DFT results

- aqueous cleavage of the Si-O bond of Si(OH)2-O in the ring Si(OH)2O(Si(OH)2O) (a cluster model of strained SiO2) by HF, 3 additional explicit water molecules, 1 M etchant, associative mechanism: PBE0-D3(BJ)/SMD//B3LYP-D4 (remark: this method missed its lab check) ΔG(separated reactants → reactant complex) at 25 °C 4.6 kJ mol⁻¹, Gibbs free energy of the first transition state (Si-F bond formation and H transfer) relative to the separated reactants at 25 °C 25.1 kJ mol⁻¹, G(adduct intermediate) − G(separated reactants) at 25 °C -20.0 kJ mol⁻¹, ΔG_PC relative to isolated reactants (T = 25 °C) -93.0 kJ mol⁻¹
- GeH(SiH₃)F-H + OH⁻ (aqueous Ge-H cleavage, SiGe cluster model), 3 additional explicit water molecules, 1 M etchant, associative mechanism: r2SCAN-D4/SMD//B3LYP-D4 (remark: this method missed its lab check) ΔG(separated reactants → reactant complex) at 25 °C 29.2 kJ mol⁻¹, ΔG for forming the first intermediate, an adduct, from the separate reactants at 25 °C -8.3 kJ mol⁻¹, relative Gibbs energy ΔG of INT2 (bond cleaved, incoming group bound to the central atom, 25 °C, separated reactants as zero) 78.6 kJ mol⁻¹, ΔG_PC relative to isolated reactants (T = 25 °C) -26.3 kJ mol⁻¹
- the aqueous cleavage of the Si-O bond of Si(CH2SiH3)(OH)2-OSiH3 (a cluster model of a low-k film or a silane's monolayer) by water, 3 further explicit waters, in pure water, associative path: ωB97M-V/SMD//B3LYP-D4 (remark: this method missed its lab check) ΔG(separated reactants → reactant complex) at 25 °C 13.1 kJ mol⁻¹, G(adduct intermediate) − G(separated reactants) at 25 °C 102.1 kJ mol⁻¹, ΔG_PC relative to isolated reactants (T = 25 °C) 27.9 kJ mol⁻¹
- splitting of the silicon–hydrogen bond of Si(SiH₃)(OH)₂–H (a cluster mimicking silicon) by the F⁻ anion in water, 3 additional explicit water molecules, 1 M etchant, associative mechanism: ωB97M-V/C-PCM//B3LYP-D4 (remark: this method missed its lab check) ΔG(separated reactants → reactant complex) at 25 °C 9.8 kJ mol⁻¹, ΔG of TS1 for Si-F bond formation at 25 °C with respect to the separate reactants 32.0 kJ mol⁻¹, ΔG for forming the first intermediate, an adduct, from the separate reactants at 25 °C 20.3 kJ mol⁻¹, Gibbs free energy change ΔG on going from the separated reactants to the second TS (Si–H scission) at 25 °C 54.5 kJ mol⁻¹, relative Gibbs energy ΔG of INT2 (bond cleaved, incoming group bound to the central atom, 25 °C, separated reactants as zero) 47.3 kJ mol⁻¹, G_rel of the 3rd TS (H transfer, T = 25 °C, zero at separated reactants) 57.5 kJ mol⁻¹